Calculated properties

Q: What does DFT-HSE06 give for Si occupying one C site near the interface between (11-20)-oriented 4H-SiC and its SiO2 overlayer (in 4H-SiC, 3.8 Å from interface 1, site coordinated by 4 Si) (remark: one site in one model; shallow levels aren't counted)?
A: The stable charge with the Fermi level at the VBM of 4H-SiC is 1 e and the stable charge with the Fermi level at the CBM of 4H-SiC is 0.00 e.